{"formula": "monoclinic hafnium oxide", "sg": "P21/c, #14", "case": "Sn at the Hf position next to W at the Hf position, charge 0, spin 1, about C1 symmetry, nucleus: Hf with 7 O at 2.05 to 2.24 Å, 3.56 Å from the atom with the most spin, mean of 2 alike", "xc": "r²SCAN on HSE06 geometries", "Voronoi spin population of the atom [electrons]": 0.004}